crystal, space group, functional, result
CsLiI2, P4/nmm, HSE, lowest optical phonon at the zone centre (negative if imaginary) 20.65 cm⁻¹
Zr3Co6Al2In, Immm, rVV10, net magnetic moment 0.3 μB per atom